First-principles data

With DFT-HSE06, we obtain for a Hf dopant on a Ca site (16-fold site) in tetragonal Ca₂Pt₅P₂ (space group P4/mmm) (sublattice concentration 1/8) a DOS near E_F (about ±0.4 eV) of 0.207 states/eV per atom. Calculations on ThCr2Si2-type SrCo2Si2 (space group I4/mmm) with DFT-r2SCAN yield an E_f of -0.47 eV atom⁻¹. Calculations on orthorhombic LaGa₂Al₄(1 0 0) surface (space group Cmmm) (t_film = 10.6 Å) with DFT-r2SCAN yield a mean nearest-neighbour distance of 2.682 Å, a slab thickness between the outermost nuclei of 8.832 Å and a shortest interatomic distance of 2.448 Å. With DFT (LDA), we obtain for monoclinic W₂MoGe₃Si₃ (space group Cm) a DOS near E_F (about ±0.4 eV) of 0.195 states/eV per atom.